| compound | space group | method | contrast of the mask's dense lines [%] | mask's difference in best focus between two pitches [nm] |
|---|---|---|---|---|
| Ba3BiSn4 | I4/mcm | Meep, on r²SCAN+rVV10 | 93.7 | 15.0 |